Computed values

- BeSeO4 in I-4: TASK (remark: doubtful) harmonic mean of the directional hole effective masses 3.396 mₑ
- hexagonal Ni3In: DFT (PBEsol) total magnetic moment per atom 0.12 μ_B/atom
- ordered Cs1.5K0.5AuAs0.5P0.5 in Pm, (001) biaxial strain, ε = -2%: r2SCAN meta-GGA unit-cell edge length a 6.343 angstrom, lattice parameter b 6.498 angstrom, unit-cell edge length c 7.001 angstrom, crystal density 5.704 g cm⁻³, ⟨dNN⟩ 3.011 angstrom, shortest center-to-vertex distance in the Au coordination polyhedron 2.391 angstrom
- Ca2ZnNi2 in Immm: HSEsol electronic DOS in a window of about ±0.2 eV centered on the Fermi energy 0.377 states/eV per atom
- RuPtAl2 in Pmmm: DFT-LDA electronic DOS in a window of about ±0.2 eV centered on the Fermi energy 0.217 states/eV per atom, avg. Fermi velocity vF 7.522 10⁵ m/s
- NaBaBi in F-43m: HSE06 hybrid DFT computed minimum direct energy gap 1.604 eV
- CaLuRh2 in P4/mmm: HSE06 hybrid DFT (remark: doubtful) electronic DOS in a window of about ±0.2 eV centered on the Fermi energy 0.302 states/eV per atom, avg. Fermi velocity vF 7.305 10⁵ m/s
- Er2SbO2 in I4/mmm, keeping the La2SbO2 lattice: LDA+U electronic DOS in a window of about ±0.2 eV centered on the Fermi energy 1.981 states/eV per atom, DOS spin polarization near EF -83.87 %, maximum site-projected spin moment 2.619 Bohr magnetons
- BaSr2NiO4 in C2/c, at 7.5 GPa: r2SCAN meta-GGA maximum site-projected spin moment 1.348 Bohr magnetons
- Au2In in Cmcm: r2SCAN meta-GGA (remark: doubtful: it relaxed to a cell whose proportions differ from the given one's by over 8%) electronic DOS in a window of about ±0.2 eV centered on the Fermi energy 0.309 states/eV per atom, free-carrier plasma energy averaged over all directions 7.907 eV, ρ0λ averaged over transport directions 10.40 10⁻¹⁶ Ω m²
- KNaSe in F-43m: DFT (PBEsol) bulk modulus B0 21 GPa
- BiAsTe in C2/m, at 1 GPa: rVV10 volume 32.2 Å³/atom
- LaPdAs2 in R-3m: DFT (PBEsol) C13 76.14 GPa, C33 116.8 GPa, C44 23.37 GPa, free-carrier plasma energy averaged over all directions 3.474 eV, unscreened plasma energy in the basal plane 3.885 eV, Drude ħω_p (c-axis component) 2.456 eV
- CuPd5As in P4/mmm: r2SCAN meta-GGA crystal density 10.47 g cm⁻³, ⟨dNN⟩ 2.558 angstrom, unit-cell edge length a 3.954 angstrom, unit-cell edge length c 6.804 angstrom, average distance from the Cu site to its 12 nearest neighbors 2.759 angstrom
- HInS2 in R3m: MACE-MPA-0 (machine-learned potential) lowest optical phonon frequency at Γ (imaginary shown as negative) 141.7 cm⁻¹
- Cs2K2AuCl3 in P4/mmm: DFT (PBEsol) harmonic mean of the directional hole effective masses 0.822 mₑ, GH 6.94 GPa, Hill Young's modulus EH 17.95 GPa, maximum zone-centre phonon frequency ω_max of the modelled cell 135.7 cm⁻¹, E_mix (ref. K4AuCl3 and Cs4AuCl3, both Pm-3m) 28.33 meV/atom, ν (Hill average) 0.294